First-principles data

uncovered (111) face of iridium, surface Ir atom (bonded to 9 Ir, and to I of the adsorbate; level with the adsorbate-free surface's top heavy atom; one of 3 alike) beside intact adsorbed HfI4, at a coverage of 0.98/nm² | r²SCAN+rVV10 (remark: partly dissociated, with a bond stretched by over 18%; at best metastable, as a reacted form is lower) | shortest Ir–Ir bond: 2.65 Å | longest Ir–Ir bond length: 2.79 Å | substrate–adsorbate bond distance d(Ir–I): 2.81 Å